DFT results

We ran r2SCAN on r2SCAN+rVV10 geometries on an O atom (bonded to C, and to Hf of the surface; O-C 1.17 Å, O-surface Hf 2.41 Å; one of 2 alike) of intact adsorbed W(CO)6 on pristine (1̄11) facet of m-HfO₂ (adsorbed at an areal density of 0.76/nm²) and found that its Bader effective charge of oxygen in the ground state is -1.23 e, its Bader charge of O with the core hole (hole charge included) is -0.76 e, its extra electrons in the adsorbate's Bader volumes with the core hole relative to the ground state (overestimate of charge transfer) is 0.15 and its spread of the O 1s initial-state shifts across like atoms (highest minus lowest) is 0.07 eV.
We ran rev-vdW-DF2 on the band of the antisymmetric Si-O stretch of O bonded to two Si (one mode per cell) at the reacting site before the step O-SiH3* + H2O → O-SiH2(OH)* + H2 (earlier: SiH3(NiPr2) binds at O-H and loses NiPr2 as HNiPr2) on (101)-oriented alpha-cristobalite SiO₂ with 4.9 Q3 Si-OH surface sites per nm² (1.6 nm² surface cell) and found that its avg. bond length (stretching bonds) is 1.631 Å.